Pt3Cd2 in P4/m | r2SCAN | resistivity at 300 K 12.5 μΩ cm
Ho<sub>3</sub>Cu<sub>4</sub>Ge<sub>4</sub> (holmium copper germanide) in No. 71 | r2SCAN | resistivity at 300 K 20.3 μΩ cm
ZrNb<sub>2</sub>C<sub>3</sub> (zirconium niobium carbide) in No. 71 | r2SCAN | resistivity at 300 K 24.8 μΩ cm
Sc<sub>2</sub>BiSe (scandium bismuth selenide) in No. 166 | r2SCAN | resistivity at 300 K 45.5 μΩ cm